We ran HSE12+SOC on CoPtGeSi3 (R3m) and found that its density of states within about 0.2 eV of the Fermi level is 0.142 states/eV per atom.
We ran HSE06 on Co2InAg3Au4 (Amm2) (remark: not the ground state) and found that its theoretical band gap is 0.00 eV.
When NiCo3Ge3Si (R3) (-1.6% biaxial strain in the (10-10) plane) is calculated with HSE12s, the density of states within about 0.2 eV of the Fermi level is 0.257 states/eV per atom, the energy relative to the unstrained cell is 6.670 meV/atom and the mean in-plane stress, positive in tension is -6.011 GPa.
We ran MACE-MPA-0 (machine-learned potential) on BeO2 (Pa-3) (remark: without LO-TO splitting) and found that its highest zone-center phonon frequency is 742 cm-1.
We ran PBEsol+DMFT on NiZnC6N6 (Fm-3m) and found that its largest lasting moment of a d shell in the paramagnet is 0.000 μB and its largest instantaneous moment of a d shell is 1.070 μB.
We ran SOGGA11 on Sr2CuPd3P4 (P-4m2) and found that its density of states within about 0.2 eV of the Fermi level is 0.379 states/eV per atom.
We ran PET-OMat-S (machine-learned potential) on TiGa12 (Im-3) and found that its volume is 18.0 Å³/atom.
We ran r²SCAN on Hf2Ir2Co2InSn (P-4m2) and found that its density is 13.59 g/cm³, its mean distance to the nearest neighbour is 2.736 Å, its lattice constant a is 4.595 Å, its lattice constant c is 6.326 Å and its mean distance from the Sn site to its 14 nearest neighbours is 2.990 Å.
We ran r2SCAN+rVV10 on Zr2Nb2CN (P3m1) and found that its density of states within about 0.2 eV of the Fermi level is 0.633 states/eV per atom.
When AgHF2 (P6_3/mmc) (+2.4% biaxial (0001) strain at constant perpendicular cell length) is calculated with WC, the hole mass (harmonic mean over directions) is 5.141 m_e.
When La2Pt3Ag3 (Amm2) is calculated with r²SCAN, the lattice constant a is 4.593 Å, the lattice constant b is 5.845 Å, the lattice constant c is 12.72 Å, the density is 11.54 g/cm³, the mean distance to the nearest neighbour is 2.872 Å and the shortest distance from Ag to its first shell of neighbours is 2.824 Å.
When SrWF6 (Fm-3m) is calculated with PET-OMat-S (machine-learned potential), the bulk modulus is 48 GPa.
We ran r²SCAN on GeRhF6 (R-3) and found that its net magnetic moment is 0.12 μB/atom.
We ran PET-OMAD-S (machine-learned potential) on Ti2PdRh5 (I4/mmm) and found that its elastic constant C44 is 164.5 GPa, its Poisson's ratio (Hill average) is 0.269, its longitudinal speed of sound in a polycrystal is 6.119 km/s, its transverse speed of sound in a polycrystal is 3.438 km/s and its elastic Debye temperature is 474.9 K.
We ran PBEsol on LaMnCoP2 (F222) and found that its density of states within about 0.4 eV of the Fermi level is 0.703 states/eV per atom.
When C16H24I4CuN2 (C2) is calculated with LDA, the largest spin moment on one atom is 0.315 μB.
We ran r2SCAN+SOC on Ta2TiMo9 (Immm) (remark: doubtful: it includes the strain energy of another functional's geometry) and found that its formation energy is -0.14 eV/atom.
When Co3PtNi2 (P2/m) is calculated with r²SCAN, the lattice constant a is 4.444 Å, the lattice constant b is 2.550 Å, the lattice constant c is 6.180 Å, the density is 11.61 g/cm³, the mean distance to the nearest neighbour is 2.455 Å and the β of the conventional cell is 91.63 °.
When C2H3HgClN (P2_1/m) is calculated with r2SCAN+rVV10, the volume is 12.9 Å³/atom.
When Sr3CaSe4 (Pm-3m) (+1.12% shear strain between [110] and [001]) is calculated with CHGNet 0.3.0 (machine-learned potential), the energy relative to the unstrained cell is 0.107 meV/atom and the shear stress is 0.100 GPa.
We ran AM05 on HgMgTe2 (R3m) and found that its theoretical band gap is 0.26 eV.
We ran rev-vdW-DF2 on HfWSnS6 (Cm) and found that its volume is 21.4 Å³/atom.
When MgSnSSe (P6_3mc) is calculated with DD-RSH-CAM, the theoretical band gap is 1.87 eV.
We ran PBEsol on a nanosheet of CrS2 (remark: not the ground state) and found that its mean distance to the nearest neighbour is 2.318 Å, its height between the outermost atoms is 2.737 Å, its lattice constant a is 3.239 Å and its mean distance from the S site to its 3 nearest neighbours is 2.318 Å.
When La2Te2HF (P-6m2) is calculated with TASK, the theoretical band gap is 2.41 eV.
When K4Mg2SnSi (Amm2) is calculated with HSE06, the mean electron effective mass is 0.14 m_e.
When PbBeZn2S4 (P3m1) is calculated with HSE06, the theoretical smallest direct gap is 1.900 eV and the hole mass (harmonic mean over directions) is 0.546 m_e.
When HgO (P3_221) is calculated with r2SCAN+rVV10, the elastic constant C44 is 17.22 GPa and the Poisson's ratio (Hill average) is 0.340.
We ran MACE-MPA-0+D3(BJ) (machine-learned potential) on Y2TaNbO8 (P2) and found that its shear modulus (Hill average) is 65.00 GPa, its Young's modulus (Hill average) is 170.3 GPa, its Poisson's ratio (Hill average) is 0.310, its longitudinal speed of sound in a polycrystal is 6.052 km/s, its transverse speed of sound in a polycrystal is 3.177 km/s and its elastic Debye temperature is 456.3 K.
When C8H14O4 (P1) is calculated with SOGGA11 (remark: doubtful), the mean electron effective mass is 7.64 m_e.
We ran GW (G0W0@PBE) on LiAuH2S2 (Pm) and found that its theoretical band gap is 1.64 eV.
We ran HSE06 on SrCdSSe (R3m) and found that its theoretical smallest direct gap is 2.738 eV and its hole mass (harmonic mean over directions) is 0.517 m_e.